Calculated properties

interstitial F at the (103)[010] symmetric tilt grain boundary in C11b MoSi₂, Γ = 1/0.99 atoms/nm² | r2SCAN (remark: not checked against measurements) | E_seg^FS of an interstitial solute from bulk MoSi₂, solute kept at its as-cleaved position (negative = bound) -6.03 eV